MgZn$_{7}$Te$_{8}$ [I$\bar{4}$2m, no. 121] was studied in r2SCAN meta-GGA, where its average volume per atom equals 29.2 Å3/atom.
Within r2SCAN meta-GGA, TiMn$_{2}$Ga [Fm$\bar{3}$m, no. 225] (remark: doubtful) is found to have a total magnetic moment per atom of 1.21 μB per atom.
MgCdSn$_{4}$O$_{6}$ [Pm, no. 6] (-2% (001) biaxial strain) was studied in r2SCAN+D3(BJ), where its strain energy per atom equals 2.517 meV atom⁻¹ and its avg. in-plane stress (+ = tension) equals -1.002 GPa.
Hf$_{3}$TaCu$_{4}$ [P4/mmm, no. 123] was studied in WC, where its N(E) within ~0.2 eV of E$_{F}$ equals 1.161 states/eV per atom.
In the lab, InSb (F-43m) shows a refractive index of 3.9 (approximate). InSb (indium antimonide) [Cmcm, no. 63] was studied in DFT (PBEsol), where its reflectivity at 589 nm equals 77.92 %, its RI at 589 nm equals 2.795, its imaginary part of the refractive index at 589 nm equals 6.020, its RI at 193 nm equals 0.527 and its imaginary part of the refractive index at 193 nm equals 2.179.
Within HSE06 hybrid DFT, tetragonal dimolybdenum boride [I4/mcm, no. 140] is found to have a N(E) within ~0.2 eV of E$_{F}$ of 0.466 states/eV per atom.
Within r2SCAN-L, cubic antiperovskite Ca$_{3}$GeO (4 GPa) is found to have an onset energy of strong light absorption (abs. coeff. 10/μm) of 1.033 eV, a reflectivity at 589 nm of 34.49 %, a RI at 589 nm of 3.251, an imaginary part of the refractive index at 589 nm of 1.334, a RI at 193 nm of 1.065 and an imaginary part of the refractive index at 193 nm of 1.423.
MnHgSSe [P3m1, no. 156] was studied in MACE-MPA-0 (machine-learned potential) (remark: not the ground state), where its compression modulus equals 44 GPa.
BeCu2GeTe4 [I-4] was studied in r2SCAN meta-GGA, where its average volume per atom equals 25.6 Å3/atom.
ThTlAuSe$_{3}$ [Cmcm, no. 63] was studied in MACE-MPA-0 (machine-learned potential), where its formation enthalpy equals -1.03 eV per atom.
Within DD-r2SCANH, lakargiite (calcium zirconate) is found to have a calculated band gap of 6.48 eV.
ScBiS [P4/nmm] was studied in DFT (PBEsol) (remark: without LO-TO splitting), where its highest phonon wavenumber at q = 0 (without LO–TO splitting) equals 309 cm⁻¹.
Fe$_{2}$Ru$_{9}$Cu [P4/mmm, no. 123] (+0.75% (001) biaxial strain) was studied in DFT (PBEsol), where its lattice strain Δd/d$_{0}$ of the (001) planes equals -0.738 %.
Within DFT-LDA, HfCuPb [P63/mmc] is found to have an average volume per atom of 18.2 Å3/atom.
Within r2SCAN meta-GGA, Cd$_{3}$Pb$_{2}$Se$_{4}$Te [R3m, no. 160] (remark: doubtful) is found to have an average electron effective mass of 0.24 mₑ.
Mn$_{2}$RuZnC [P4/mmm, no. 123] was studied in PET-OMat-S (machine-learned potential) (remark: not the ground state), where its c$_{44}$ equals 65.93 GPa, its isotropic Poisson ratio (VRH) equals 0.256, its longitudinal wave speed c$_{L}$ in a polycrystal equals 5.241 km/s, its isotropic aggregate V$_{S}$ equals 3.003 km/s and its Debye temperature Θ$_{D}$ from the average sound velocity equals 432.6 K.
Within DFT (PBEsol), AgAuZnSiS$_{4}$ [I$\bar{4}$, no. 82] (+2% (001) biaxial strain) is found to have an average electron effective mass of 0.14 mₑ.
CdMg7S6Se2 [P3m1] was studied in HSE06 hybrid DFT, where its average electron effective mass equals 0.30 mₑ.
As measured, HgCl2 (Pnma) has a band gap of 4.4 eV. HgCl2 [P-3m1] was studied in evGW0@r2SCAN, where its calculated band gap equals 4.00 eV.
Within MACE-MPA-0 (machine-learned potential), Sr$_{3}$BiO$_{6}$ [R$\bar{3}$, no. 148] (under uniaxial strain of +1% in the [0001] direction, other dimensions fixed) is found to have a strain energy per atom of 0.533 meV atom⁻¹ and a uniaxial stress (tension positive) of 1.001 GPa.
In the lab, unstrained ZnSnO3 (R3c) shows a band gap of 3.4 eV. LiNbO3-type zinc metastannate (under uniaxial strain of +3.6% in the [1$\bar{1}$00] direction, other dimensions fixed) was studied in DSH, where its calculated E$_{g}$ (direct) equals 3.658 eV.
In$_{3}$GaTa$_{4}$O$_{16}$ [C2, no. 5] was studied in HSE06 hybrid DFT, where its average volume per atom equals 11.7 Å3/atom.
Hf$_{2}$VS$_{6}$ [R$\bar{3}$, no. 148] (2 GPa) was studied in rev-vdW-DF2, where its average volume per atom equals 19.3 Å3/atom.
Within DFT (PBEsol), MnFePtNi [Pmmm, no. 47] (4.5 GPa) is found to have a longest Pt–neighbour distance in the first coordination sphere of 2.584 Å and a volume strain ε$_{V}$ of -2.064 %.